[HSE06 ΔSCF on r2SCAN+rVV10 geometries] bare β-Si3N4 (0001) surface, F atom (in F2S; bonded to S; F-S 1.57 Å) of reacted SF6 (split into F2S (on N) and 4 × F (on Si)), coverage 0.67 per nm² (remark: its lab check passed, but had no case like this; the surface is metastable, as it has a lower form; other products may be lower): binding energy E_b of the fluorine 1s level with respect to the vacuum level of the surface without adsorbates (calibrated to one measured line) = 692.82 eV
[HSE06 ΔSCF on r2SCAN+rVV10 geometries] Si0.5Ge0.5(100)-(2×1), with one Cl on each dimer atom, F atom (bonded to Si of the surface; F-surface Si 1.61 Å) of reacted F2 (split into 2 × F (on Si)), coverage 0.82 per nm² (remark: one random arrangement of the alloy; other products may be lower): binding energy E_b of the fluorine 1s level with respect to the vacuum level of the surface without adsorbates (calibrated to one measured line) = 691.08 eV
[PBEsol ΔSCF on r2SCAN+rVV10 geometries] AlN(0001) with 3/4 ML of F (1 ML = one per top-layer Al atom), surface F atom (bonded to H and Al; donating an H bond to Br; level with the adsorbate-free surface's top heavy atom) beside reacted HBr (split into Br (on Al) and H (on F)), coverage 1.00 per nm² (remark: its lab check passed, but had no case like this; the slab has an unscreened polarization field; the slab's own field lowers the top's lines by roughly 0.55 eV against the substrate's; other products may be lower): binding energy E_b of the fluorine 1s level with respect to the vacuum level of the surface without adsorbates (calibrated to one measured line) = 693.52 eV
[r2SCAN ΔSCF on r2SCAN+rVV10 geometries] hydroxylated monoclinic HfO2(-111), with 2.3 terminal OH, 2.3 bridging OH and 2.3 H2O per nm², F atom (no bond to the surface; accepting an H bond from O) of reacted NF3 (split into FNO (with O from the slab, with no bond to the surface) and 2 × F (on Hf)), coverage 0.76 per nm² (remark: its lab check passed, but had no case like this; other products may be lower; less sure, as electrons probably drifted into a level that the hole pulls down; a charge-transfer final state, so the main line may lie higher): binding energy E_b of the fluorine 1s level with respect to the vacuum level of the surface without adsorbates (calibrated to one measured line) = 688.59 eV
[HSE06 ΔSCF on r2SCAN+rVV10 geometries] Ge(100)-(2×1) with two H atoms per dimer, one at each end, F atom (bonded to Ge of the surface; 0.7 Å above the adsorbate-free surface's top heavy atom) of reacted ClF3 (split into ClF (on H) and 2 × F (on Ge)), coverage 0.78 per nm² (remark: other products may be lower): binding energy E_b of the fluorine 1s level with respect to the vacuum level of the surface without adsorbates (calibrated to one measured line) = 689.02 eV
[PBEsol ΔSCF on r2SCAN+rVV10 geometries] uncovered, distorted (100) face of TaN in its cubic phase, F atom (bonded to Ta of the surface) of reacted CH3F (split into CH3 (on Ta) and F (on Ta)), coverage 0.65 per nm² (remark: its lab check passed, but had no case like this; the thin slab distorts; the surface is metastable, as it has a lower form; the slab is probably too thin, so it may be 0.4 eV off; other products may be lower): F 1s binding energy (referenced to the Fermi level, calibrated to one measured line) = 684.29 eV
[RPBE ΔSCF on r2SCAN+rVV10 geometries] TiN(111), with a full layer of NH in the places of the next N, F atom (bonded to Ti of the surface; one of 2 alike) of reacted XeF2 (split into Xe (with no bond to the surface) and 2 × F (on Ti)), coverage 1.08 per nm² (remark: its lab check passed, but had no case like this; an idealized termination; other products may be lower): F 1s binding energy (referenced to the Fermi level, calibrated to one measured line) = 683.80 eV
[PBEsol ΔSCF on r2SCAN+rVV10 geometries] uncovered (111) face of aluminum, F atom (bonded to 2 Al of the surface; one of 2 alike) of reacted ClF3 (split into Cl (on Al) and 3 × F (on Al)), coverage 0.91 per nm² (remark: its lab check passed, but had no case like this; other products may be lower): F 1s binding energy (referenced to the Fermi level, calibrated to one measured line) = 685.61 eV
[HSE06 ΔSCF on r2SCAN+rVV10 geometries] a-Al2O3 (7.2 OH/nm²), F atom (in a molecule with no bond to the surface; bonded to C; one of 8 alike) of intact adsorbed octafluorocyclobutane, coverage 0.90 per nm² (remark: its lab check passed, but had no case like this; one small patch, and a learned potential made the glass; the surface is metastable, as it has a lower form; a bond of the surface opens): binding energy E_b of the fluorine 1s level with respect to the vacuum level of the surface without adsorbates (calibrated to one measured line) = 693.42 eV
[HSE06 ΔSCF on r2SCAN+rVV10 geometries] fluorinated β-Ga2O3(010) slab with terminal F at 2.9 per nm² and bridging F at 8.7 per nm², surface F atom (bonded to Ga, and to Hf of the adsorbate; 0.3 Å below the adsorbate-free surface's top heavy atom; one of 3 alike) beside reacted HfCl4 (split into Cl3Hf (on F and Ga) and Cl (on Ga)), coverage 0.73 per nm² (remark: its lab check passed, but had no case like this; the surface is metastable, as it has a lower form; other products may be lower): binding energy E_b of the fluorine 1s level with respect to the vacuum level of the surface without adsorbates (calibrated to one measured line) = 692.39 eV